{"formula": "rocksalt GaN co-doped with 4.17% Zn on the cation sublattice and 4.17% O on the anion sublattice", "case": "fully relaxed Ga46Zn2N46O2 supercell, one special quasi-random structure", "xc": "r2SCAN", "remark": "the same calculation in r2SCAN+rVV10 missed its lab check", "relative energy (wurtzite phase = 0) [meV per formula unit]": 902.7}
{"formula": "gas-phase dissociative ionization e⁻ + MoO2Cl(NEt2) → MoOCl(NEt2)⁺ + O + 2 e⁻", "xc": "B2GP-PLYP-D3(BJ)//ωB97X-D3(BJ)", "remark": "not checked against measurements; spin-contaminated", "E_th (thermochemical, 0 K) [eV]": 14.17}
{"formula": "the reaction CHCHCHC* → CCHCHC* + H* on Ir(111)", "xc": "harmonic transition-state theory on optB88-vdW//rev-vdW-DF2", "remark": "the same calculation in rev-vdW-DF2 missed its lab check on barriers", "log₁₀ of the forward rate constant k_f (s⁻¹) at 200 °C": 9.9, "log₁₀ of the forward rate constant k_f (s⁻¹) at 300 °C": 10.5, "log₁₀ of the forward rate constant k_f (s⁻¹) at 400 °C": 11.0, "log10 of the reverse reaction rate per site in s⁻¹ at unit coverages and 300 °C": 7.4}
{"formula": "bcc Mo(110) / 3 atomic planes of Ta-terminated rock-salt TaN(111) / hcp Ru(0001) junction", "case": "stack listed bottom to top, 10:9:12 surface unit cells, maximum strain 2.5%, twist between close-packed rows of successive crystals 0° then 29°", "xc": "r2SCAN", "remark": "an idealized interface", "lower Mo/TaN interfacial interlayer spacing [Å]": 2.31, "shortest Mo-N distance across the bottom TaN/Mo interface [Å]": 3.63, "shortest Mo-Ta distance across the bottom TaN/Mo interface [Å]": 2.72}
{"formula": "bare C54-TiSi2(001)", "case": "reaction RuCp2 → C10H9Ru* + H* (by C-H scission, with further changes of bonds; RuCp2 = bis(cyclopentadienyl)ruthenium), 1.57 nm² cell, gas at 10 Pa", "xc": "transition-state theory on r2SCAN+rVV10", "remark": "this method missed its lab check on sticking probabilities; a higher saddle may lie on the way; includes a rearrangement of the surface; other bonds change too; the adsorbed molecule has a nearly broken bond; the slab has a lower form", "log10 of the site-normalized net reaction rate in s⁻¹ at 150 °C, with competing channels neglected": 4.2, "log10 of the site-normalized net reaction rate in s⁻¹ at 250 °C, with competing channels neglected": 4.2, "log10 of the site-normalized net reaction rate in s⁻¹ at 350 °C, with competing channels neglected": 4.1, "log10 of the site-normalized net reaction rate in s⁻¹ at 450 °C, with competing channels neglected": 4.1}
{"formula": "loss of Cl⁻ from CH2ClBr on gas-phase electron attachment to leave neutral CH2Br", "xc": "r2SCAN-D4//ωB97X-D3(BJ)", "remark": "not checked against measurements", "E_th (thermochemical, 0 K) [eV]": -0.35}
{"formula": "the aqueous cleavage of the Si-H bond of Si(SiH3)3-H (a cluster model of silicon) by water (helped by NH3)", "case": "3 further explicit waters, etchant at 1 mol/L, associative path", "xc": "PBE0-D3(BJ)/SMD//B3LYP-D4", "remark": "this method missed its lab check; the change with temperature is unreliable", "base-10 logarithm of the per-bond Eyring rate in s⁻¹ at 80 °C and an etchant concentration of 1 mol L⁻¹": -2.9}
{"formula": "antipolar Pbca-HfO2 with 6.25% of the host cations replaced by bismuth and 1.56% of the oxygen sites left vacant to compensate", "case": "fully relaxed Hf30Bi2O63 supercell, one special quasi-random structure", "xc": "PBEsol", "remark": "not checked against measurements", "min(a_pc, b_pc, c_pc) [Å]": 5.007, "intermediate pseudocubic lattice constant [Å]": 5.082, "largest pseudocubic lattice parameter [Å]": 5.247}
{"formula": "the gas-phase reaction CF3CHCHC(CF3)O → CF3CHCHCO + CF3", "xc": "a collision-limit estimate on ωB97M(2)//PBE0-D3(BJ) with Lindemann falloff", "remark": "not checked against measurements", "log k upper limit (base 10, k in s⁻¹) at 300 °C and 100 Pa N2": -10.0}
{"formula": "amorphous indium-zinc oxide (1:1 In:Zn)", "case": "O atom (bonded to 2 In and 2 Zn; 2.83 Å from the defect) at an O vacancy holding two H (charge +2; as one H on metal and a hydroxyl; the missing O was bonded to 2 In and 1 Zn; nearest metals Zn at 1.9 Å, In at 2.0 Å, In at 2.3 Å, In at 3.2 Å and In at 3.4 Å)", "xc": "r2SCAN", "remark": "not checked against measurements; a learned potential made the glass; without the cell's charged background, about 0.2 eV higher per unit of positive charge; with the core hole its sign may differ", "initial-state O 1s core-level shift (CLS) from the mean O binding energy in the defect-free film [eV]": 0.56, "initial-state contribution to the O 1s binding energy shift, referenced to the same atom with no defect present [eV]": 0.21}
{"formula": "wurtzite ZnO", "case": "Au_Zn, off-centre Au configuration, q = -1, n_def = 1 × 10^20 cm^-3, phonon–electron scattering omitted", "xc": "HSE06 (partly with r2SCAN force constants) + T-matrix and Boltzmann transport", "remark": "the same calculation in r2SCAN missed its lab check on dopants that give free carriers; the longest shear waves are probably too slow", "mean inverse phonon lifetime at 0.5 THz from the defect mass difference alone [ns⁻¹]": 0.047, "mean inverse phonon lifetime at 1 THz from the defect mass difference alone [ns⁻¹]": 0.93}
{"formula": "O2(ads) on TiN(111) with oxygen termination (1 ML, next nitrogen sites) and an H:O ratio of 1:3 in the terminating layer, H being bound to O", "case": "1.08 intact molecules per nm²", "xc": "rev-vdW-DF2", "remark": "not checked against measurements; an idealized termination; at best metastable, as a reacted form is lower in r2SCAN+rVV10; a bond of the surface opens", "adsorption energy E_ads (negative = exothermic) [eV]": -2.24}